F in place of one Ti atom 1.0 Å below the Si-terminated C49-TiSi2(021) surface (axes a < c < b, F relaxes off the site) was studied in rev-vdW-DF2 (remark: the real surface would probably be partly covered by its own adatoms; metastable, as the impurity lies over 1 eV lower away from the site), where its z(F) − z(top atoms of clean surface) equals -0.32 Å, its off-site relaxation distance of fluorine equals 1.46 Å, its F–Si nearest-neighbour distance equals 1.73 Å, its Bader charge on F equals -0.90 e and its maximum host-atom displacement Δr_max equals 1.05 Å.